Computed values

According to HSE06, Br at the Se position (site 5 of 6) in monoclinic ordered Mg0.5Cd0.5Se (#8) (1-in-18 replacement) has a calculated largest energy gap near the Fermi level of 2.274 eV and a calculated occupied-unoccupied gap of 0.000 eV.

According to r2SCAN, Hg substituting for In in PdAu3In (C2/c) (1 in 6) has a mean density of states in a window of roughly ±0.4 eV centred on EF of 0.280 states/eV per atom.

At the HSE06 level, orthorhombic Ga2MnWO8(100) surface (#65) (film 9.5 angstroms in thickness) shows a valence band maximum below the vacuum level of 7.65 eV.

At the r2SCAN level, Mn at the Cu position in chalcopyrite copper indium diselenide (1-in-8 replacement) shows a unit-cell edge length a of 5.845 Å, a lattice constant c of 11.76 Å, a mean distance between the dopant and its 4 nearest neighbours of 2.538 Å and a relative change in mean atomic volume of 2.067 %.

According to rVV10, La at the Hf position in monoclinic HfCl2Br2 (#13) (1-in-6 replacement) has a total spin magnetic moment of the cell of 1 Bohr magnetons and a maximum local spin moment of 0.307 Bohr magnetons.

According to N12, vanadium at the Ta position in orthorhombic Ti2TaSi6 (#21) (1-in-4 replacement) has a mean density of states in a window of roughly ±0.4 eV centred on EF of 0.343 states/eV per atom.

At the AM05 level, a neutral vacant As site (site 2 of 3) in rhombohedral Ga3Al4As7 (#146) (28-site supercell, all Δμ = 0 relative to the elemental phases) (remark: doubtful: it includes the strain energy of another functional's geometry) shows a formation energy E_f of 3.67 eV.

According to HSE03, In at the Ir position in tetragonal IrCo2Al3 (#123) (1-in-4 replacement) (remark: doubtful) has a total spin magnetic moment of the cell of 6.104 Bohr magnetons.

According to SOGGA, the (0001) surface of MgNi3 (P63/mmc) (6.2 Å film) has an E_vac − EF of 4.37 eV.

According to HSE06, the (010) surface of Cs2Cd2OSe2 (C2/m) (8.7 Å film) has a calculated minimum direct band gap of 2.492 eV.

According to LDA, tetragonal BaYPt2(110) surface (#123) (film 5.0 angstroms in thickness) has an E_vac − EF of 2.84 eV.

According to rVV10, S at the N position in trigonal Yb2CN2O2 (#164) (1-in-8 replacement) (remark: doubtful: it includes the strain energy of another functional's geometry) has a ΔE_sub of 4.03 eV.

At the MVS level, hexagonal VPd3(0001) surface (#194) (film 4.4 angstroms in thickness) shows a net spin moment of 0.53 μ_B/atom.

According to MACE-MPA-0 (machine-learned potential), a neutral O interstitial in Ca2Pt3Zn (R-3m) (24-atom cell, from the pure elements) has a formation energy E_f of -1.49 eV.

According to MS-B86bl, As at the Se position (next to 3 Zr) in trigonal Hf2ZrSe2Te4 (#156) (1-in-8 replacement) (remark: doubtful: it includes the strain energy of another functional's geometry) has a ΔE_sub of 1.49 eV.

According to v2-sregTM, a neutral C vacancy (next to 3 Mo and 3 Ti) in Ti2ZrMoC4 (R3m) (32-atom cell) (remark: doubtful: the average over energy may be far from the value at the Fermi level itself, and can even change the other way) has a mean density of states in a window of roughly ±0.4 eV centred on EF of 0.286 states/eV per atom.

At the HSE06 level, the (11-20) surface of GdCd2 (P6/mmm) (7.4 Å film) shows an E_vac − EF of 3.98 eV.

According to PBEsol, Mg5La4Y (P4/mmm) has a bulk modulus B0 of 38 GPa.

According to N12, rhombohedral MgPbS2(11-20) surface (#166) (film 5.8 angstroms in thickness) (remark: doubtful: it includes the strain energy of another functional's geometry) has a surface energy σ of 0.62 J/m2.

According to r2SCAN+SOC, cubic VWMoRu (#216) has a mean atomic volume of 14.6 A^3/atom.

At the HSE06 level, a neutral vacant S site (next to 1 Hg and 3 Zn) in rhombohedral ordered Cd0.25Hg0.5Zn0.25S (#160) (32-site supercell, all Δμ = 0 relative to the elemental phases) (remark: doubtful: it includes the strain energy of another functional's geometry) shows a formation energy E_f of 2.24 eV.

At the PBEsol level, Ru at the Rh position in cubic Rh2CuSi (#225) (1-in-16 replacement) shows a mean density of states in a window of roughly ±0.4 eV centred on EF of 0.547 states/eV per atom.

At the HSE06+D3(BJ) level, HgZnSTe (P2) (remark: doubtful: it includes the strain energy of another functional's geometry) shows a heat of formation of -0.36 eV per atom.

According to HSE06, orthorhombic ZnAg2SiS4 (#42) has a photon energy at which the absorption coefficient reaches 10 μm⁻¹ of 4.100 eV, a reflectance R at λ = 589 nm of 16.80 %, a refractive index at a wavelength of 589 nm of 2.389, an imaginary part of the refractive index at 589 nm of 0.000, a refractive index at a wavelength of 193 nm of 2.687 and an imaginary part of the refractive index at 193 nm of 1.432.

At the mBEEF level, the neutral Ar interstitial in tetragonal Mg12AuIn3 (#123) (32-site supercell, all Δμ = 0 relative to the elemental phases) (remark: doubtful: it includes the strain energy of another functional's geometry) shows a formation energy E_f of 5.18 eV.

According to HSE06, the (010) surface of MgCdTe2 (Cm) (6.9 Å film) has a calculated band gap Eg of 2.75 eV.

At the HSE06 level, Zr at the Hf position in cubic HfAg3S4 (#215) (1-in-4 replacement) shows a mean density of states in a window of roughly ±0.4 eV centred on EF of 0.604 states/eV per atom.

At the HSE06 level, orthorhombic OsGa2 (#70) shows a calculated band gap Eg of 1.31 eV.

According to r2SCAN+D4, a neutral Hg-on-Cd antisite (next to 2 Se and 2 Te) in monoclinic Cd2HgSe2Te (#8) (simulation box of 36 atoms) has a calculated largest energy gap near the Fermi level of 0.294 eV and a calculated occupied-unoccupied gap of 0.294 eV.

According to r2SCAN+SOC, Pb substituting for Bi in Pd2AuBi (Fm-3m) (1 in 8) (remark: doubtful) has a ΔE_sub of -0.43 eV.

According to r2SCAN, Cl at the Se position (site 1 of 2) in monoclinic Zr6C2NSe3 (#12) (1-in-9 replacement) has a mean density of states in a window of roughly ±0.4 eV centred on EF of 0.400 states/eV per atom.

According to r2SCAN, hexagonal Pd6Ge2Sb(10-10) surface (#189) (film 18.5 angstroms in thickness) has an E_vac − EF of 4.60 eV.